Computed values

SnSiO<sub>4</sub> (space group Cmmm), biaxially strained by -3% in the (001) plane; LDA; calculated band gap: 2.51 eV
ScGaCO (space group R-3m), on the lattice of ScAlCO; r2SCAN; calculated band gap: 0.86 eV
CaMg2Cd2 (space group I4/mmm), on the lattice of CaMg2Zn2; PET-OMat-S (machine-learned potential); lowest optical phonon at the zone centre (negative if imaginary): 76.81 cm⁻¹
BVO4 (space group I-4); HSE06; calculated smallest direct gap: 4.627 eV
rubidium oxide (RbO<sub>3</sub>) (space group P2<sub>1</sub>); HSE06 (remark: doubtful: it relaxed to a cell whose proportions differ from the given one's by over 8%); lowest optical phonon at the zone centre (negative if imaginary): -424.1 cm⁻¹
cesium lead gallium chloride (CsPbGaCl<sub>6</sub>) (space group P312); HSE06+BSE; binding energy of the lowest direct exciton: 1.367 eV; energy of the lowest bright exciton: 3.365 eV; refractive index at 589 nm with excitons: 1.935
BaWSe4 (space group I41/amd), +2% biaxial strain in the (001) plane; PET-OMat-S+D3(BJ) (machine-learned potential); volume: 36.5 Å³ per atom
La<sub>2</sub>Pd<sub>2</sub>GeAs (space group P-6m2); r2SCAN; formation energy: -1.21 eV per atom
niobium vanadium iron antimonide (Nb<sub>3</sub>VFe<sub>4</sub>Sb<sub>4</sub>) (space group P-43m); r2SCAN; formation energy: -0.21 eV per atom
BaLa<sub>2</sub>Ag<sub>3</sub> intermetallic (space group P4/mmm); vdW-DF2; volume: 32.1 Å³ per atom
Sc<sub>4</sub>InAl intermetallic (space group P-6m2); HSE12; volume: 22.2 Å³ per atom
YInO<sub>2</sub>S (space group P4mm); r2SCAN; volume: 17.8 Å³ per atom
CdMg2Zn2S2Te3 (space group Cm); r2SCAN; density: 4.458 g/cm³; mean distance to the nearest neighbour: 2.492 Å; lattice constant a: 14.14 Å; lattice constant b: 4.269 Å; lattice constant c: 10.50 Å; β of the conventional cell: 119.7 °
europium iron hydride (Eu<sub>2</sub>FeH<sub>6</sub>) (space group Fm-3m), biaxially strained by +1% in the (001) plane; r2SCAN (remark: without LO-TO splitting); highest zone-center phonon frequency: 1614 cm⁻¹
TaZn<sub>5</sub> intermetallic (space group P-62m); N12; volume: 14.7 Å³ per atom
greenockite (CdS), -2% uniaxial strain parallel to [0001]; MACE-MPA-0 (machine-learned potential); energy relative to the unstrained cell: 2.120 meV/atom; uniaxial stress, positive in tension: -1.249 GPa
Ta2ZrTiN4 (space group Cmmm), on the lattice of Hf2ZrTiN4; r2SCAN; mean distance to the nearest neighbour: 2.205 Å; mean distance from the Ta site to its 6 nearest neighbours: 2.237 Å
V4Co4SiGe3 (space group P-43m), at 8 GPa; PBEsol (remark: without LO-TO splitting); highest zone-center phonon frequency: 409 cm⁻¹
GeHfO4 (space group Cmmm); PBEsol; formation energy: -2.56 eV per atom
thallium niobium oxide (TlNbO<sub>4</sub>) (space group Pnc2), cell parameters taken from InNbO<sub>4</sub>; HSE06+BSE; binding energy of the lowest direct exciton: 0.437 eV; refractive index at 589 nm with excitons: 2.484
PbVO<sub>2</sub>H (space group P4/mmm); HSE06 (remark: not the ground state; doubtful); calculated band gap: 1.18 eV
Y2Se3 (space group P21/m); r²SCAN+rVV10 (remark: doubtful); mean electron effective mass: 0.53 electron masses
InGa5P3Sb3 (space group P3m1); PET-OMat-S (machine-learned potential); volume: 26.2 Å³ per atom
NbPtTl intermetallic (space group F-43m); HSE06 (remark: doubtful: it includes the strain energy of another functional's geometry); formation energy: -0.26 eV per atom